Computed values

formula, symmetry, functional, ΔHf [eV/atom]
LuGaO3, "P6_3cm, #185", SevenNet-l3i5 (machine-learned potential), -2.80